First-principles data

crystal & case & method & remark & result \\
\hline
Se vacancy decorated with O near the amorphous Al$_{2}$O$_{3}$/monolayer WSe$_{2}$ interface & defect depth 1.6 Å from interface 1, host monolayer WSe$_{2}$ & HSE06+D3(BJ) & one site in one model; includes a wider rearrangement of the stack; not checked against measurements & passivation reaction energy (negative if exothermic) exchanging atoms with O2 molecules (Fermi level at mid-gap of monolayer WSe2) -4.54 eV; passivation reaction energy (negative if exothermic) from H2O, releasing H2 (Fermi level at mid-gap of monolayer WSe2) -1.92 eV \\
nitrogen-vacancy–oxygen complex near the interface of Al$_{2}$O$_{3}$-capped Al$_{0.25}$Ga$_{0.75}$N(0001) & Ga-face Al$_{0.25}$Ga$_{0.75}$N(0001)/Al$_{2}$O$_{3}$, interface no. 1, 1.5 Å on the Al$_{0.25}$Ga$_{0.75}$N side & DFT-HSE06 & one site in one model; the defect moves or rebonds away from this site; not checked against measurements & passivation reaction energy (negative if exothermic) exchanging atoms with O2 molecules (Fermi level at mid-gap of Al0.25Ga0.75N) -4.56 eV; passivation reaction energy (negative if exothermic) from H2O, releasing H2 (Fermi level at mid-gap of Al0.25Ga0.75N) -1.94 eV \\
regular Si–Si bond with an extra O near the interface of SiO$_{2}$ on Si$_{0.25}$Ge$_{0.75}$(001) at its own relaxed lattice constant & in the Si$_{0.25}$Ge$_{0.75}$, 0.7 Å away from interface 2 & DFT-r2SCAN & one site in one model; not checked against measurements & passivation reaction energy (negative if exothermic) exchanging atoms with O2 molecules (Fermi level at mid-gap of Si0.25Ge0.75) -4.28 eV; passivation reaction energy (negative if exothermic) from H2O, releasing H2 (Fermi level at mid-gap of Si0.25Ge0.75) -1.80 eV \\